We ran r2SCAN+rVV10 on TiI4 adsorbed on the clean, buckled-dimer Si(100)-p(2×2) surface (non-dissociative adsorption, θ = 0.85 nm⁻²) (remark: at best metastable, as a reacted form is lower in r2SCAN+rVV10) and found that its deformation energy of the surface is 1.15 eV, its adsorbate distortion energy is 2.06 eV, its interaction energy of the deformed adsorbate and surface is -6.04 eV, its dispersion component of the adsorption energy from the nonlocal correlation functional is -0.55 eV, its zero-point vibrational energy difference upon adsorption is 0.00 eV and its highest-frequency harmonic mode of the adsorbate is 410 cm^-1.
We ran r2SCAN-D4//ωB97X-D3(BJ) on the gas-phase ion-pair formation e⁻ + Ru(acac)2(CO)2 → Ru(acac)(CO)2⁺ + acac⁻ + e⁻ (acac: acetylacetonato) (remark: not checked against measurements) and found that its thermochemical threshold at 0 K is 8.10 eV.
When the reaction CH2NH* → CHNH* + H* on Si-terminated Mo5Si3(110) is calculated with optB88-vdW//rev-vdW-DF2 (remark: the same calculation in rev-vdW-DF2 missed its lab check), the barrier height from the adsorbed reactant to the transition state is 1.21 eV and the TS energy vs. gas-phase reactant is -1.02 eV.
We ran hybrid DFT (HSE06) on a Si dangling bond (backed by three Si, a centre of the Pb family) near the interface of SiO2 on Si(001) under 1.5% biaxial tension (distance from interface 1 into the Si: 0.9 Å) (remark: one site in one model) and found that its total spin magnetisation in charge state 0 is 1 μ_B, its length of the shortest bond formed by the Si atom, with Si, in the 0 charge state is 2.302 Å, its partial charge of the silicon atom from intrinsic atomic orbitals, charge state 0 is -0.08 e and its largest atomic Hirshfeld spin population, on Si, charge state 0 is 0.58 μ_B.
When R-type (parallel) bilayer InSe sliding from the AbbA BccB state to the AbbA CaaC state (biaxially strained by +1%, stacking written from the bottom layer up, anion sites capitalized) is calculated with optB86b-vdW (remark: not checked against measurements), the cell parameter a (kept at the isolated-layer value, including the applied strain) is 4.062 Å, the change in the vacuum-to-vacuum electric potential difference, top minus bottom is 8.9 mV, the magnitude of ΔP_2D/2 on switching (out-of-plane dipole per unit area) is 0.039 pC/m, the C11 (2D, monolayer) is 49.5 N/m and the C12 (2D, monolayer) is 12.5 N/m.
We ran r2SCAN+rVV10 on 4-layer WSe2 with AbA BcB AbA BaB stacking (anion positions in capital letters, lowest atomic plane first) (remark: not checked against measurements) and found that its V_2 − V_1 (mean electrostatic potential at each layer's atoms, layers numbered from the bottom) is -38.9 mV, its Δne transferred upwards from layer 1 to layer 2 is 1.36 ×10¹² cm⁻², its V_3 − V_2 (mean electrostatic potential at each layer's atoms, layers numbered from the bottom) is 46.6 mV, its Δne transferred upwards from layer 2 to layer 3 is -1.46 ×10¹² cm⁻², its V_4 − V_3 (mean electrostatic potential at each layer's atoms, layers numbered from the bottom) is -6.7 mV and its Δne transferred upwards from layer 3 to layer 4 is 0.10 ×10¹² cm⁻².
We ran rev-vdW-DF2 on solid Co(C9H15O2)3 (C9H15O2 has SMILES CCCCC(C(C)=O)=C(C)[O-]) (molecular solid, space group: P-1, formula units per primitive cell: 2) (remark: this method missed its lab check on differences between like compounds; probably too high, as the crystal has no thermal expansion or disorder; a very soft mode may overstate the entropy and pressure) and found that its entropy of sublimation at 298 K and 1 bar is 327 J/(mol K).
When the point defect N(O) in α-BeO (q = -1, n_def = 1 × 10²⁰ cm⁻³, no scattering by free carriers) is calculated with HSE06 (partly with r2SCAN force constants) + T-matrix and Boltzmann transport (remark: the same calculation in r2SCAN missed its lab check on dopants that give free carriers; the change in the bonds probably reaches beyond the atoms calculated), the ⟨τph-def⁻¹⟩ at 3 THz (mass difference only) is 0.0022 ns⁻¹, the ⟨τph-def⁻¹⟩ at 4 THz (mass difference only) is 0.0071 ns⁻¹, the ⟨τph-def⁻¹⟩ at 6 THz (mass difference only) is 0.038 ns⁻¹, the ⟨τph-def⁻¹⟩ at 8 THz (mass difference only) is 0.13 ns⁻¹, the ⟨τph-def⁻¹⟩ at 12 THz (mass difference only) is 1.2 ns⁻¹ and the ⟨τph-def⁻¹⟩ at 16 THz (mass difference only) is 1.8 ns⁻¹.
We ran r2SCAN-D4//ωB97X-D3(BJ) on the gas-phase dissociative ionization e⁻ + GeMeI3 → GeMeI2⁺ + I + 2 e⁻ (remark: not checked against measurements) and found that its thermochemical threshold at 0 K is 9.78 eV.
When the reaction O-Mg(C5H5)* + H2O + H2O → O-Mg(OH)* + CpH + H2O (co-reactant's ligand exchange; following O-H* + MgCp2 → O-Mg(C5H5)* + CpH; the grafted Mg is bonded to one O and one OH of the surface) on α-cristobalite SiO2(101) with 4.9 single silanols per nm² (1.63 nm² cell) is calculated with ωB97M-V//r2SCAN+rVV10 (remark: r2SCAN+rVV10 missed its lab check on barriers), the Ea from the adsorbed state is 1.41 eV, the ETS relative to separated reactants is -0.48 eV, the reverse reaction barrier relative to the adsorbed product state is 1.10 eV and the overall energy barrier including desorption (largest rise from any state to a later one) is 1.82 eV.
When an O atom (neighbours Ga at 1.86 Å (which has 4 O), Ga at 1.86 Å (4 O), Ga at 1.88 Å (4 O)) in amorphous InGaZnO4 of low density (5.24 g/cm³) (defect-free, quenched sample 7) is calculated with HSE06 ΔSCF on r2SCAN geometries (remark: not checked against measurements; a learned potential made the glass), the O 1s XPS binding energy shift vs. the mean over O atoms in the defect-free film is 0.84 eV.
When dissociative electron attachment to gas-phase IrH2F2 yielding F⁻ and IrH2F is calculated with CCSD(T)//ωB97X-D3(BJ) (remark: not checked against measurements), the thermochemical threshold at 0 K is 0.77 eV.
When an In atom (bonded to 4 O; to 5 O without the defect; 2.22 Å from the defect) at an O vacancy (charge +2; the missing O was bonded to 1 In, 1 Ga and 1 Zn; nearest metals Zn at 2.2 Å, In at 2.2 Å, Ga at 2.3 Å, Zn at 3.3 Å and In at 3.4 Å) in amorphous In-Ga-Zn oxide (In:Ga:Zn = 4:2:3) is calculated with LAK on r2SCAN geometries (remark: such values missed their lab check, which had only other elements; a learned potential made the glass), the C_Q (e²qQ/h) of ¹¹⁵In is 272 MHz.
We ran RPBE//rev-vdW-DF2 on the dissociation step *MoO(CH3) → *MoO + *CH3 on the (110) facet of Mo (remark: this method puts whole depositions too far uphill) and found that its reaction energy at infinite separation of the adsorbed species is 0.16 eV.
When an O vacancy holding one H in amorphous In-Ga oxide (In:Ga = 2:1) is calculated with DD-PBE0 (remark: a learned potential made the glass; not checked against measurements; leaves out levels buried in the valence band; some of its traps are shallow in r2SCAN, and may ionise in a larger cell), the standard deviation over sites of the occupied Kohn-Sham defect level, charge -1 is 0.39 eV.
We ran HSE06 ΔSCF on r2SCAN+rVV10 geometries on a Hf atom (in C13H17HfO; bonded to O and 10 C, and to N of the surface) of the adsorbed product of the step N-H* + Hf(MeCp)2Me(OMe) → N-Hf(MeCp)2(OMe)* + CH4 on NH2/NH-terminated β-Si3N4(0001) with 6.0 NH2 nm⁻² and 6.0 NH nm⁻² (coverage 0.67 × 10¹⁴ cm⁻²) (remark: not checked against measurements; the product may have lower forms; less sure for a transition metal in a compound) and found that its core-level Hf 4f7/2 binding-energy shift (relative to Hf bonded to O and 11 C in gaseous Hf(MeCp)2Me(OMe)) is -0.52 eV.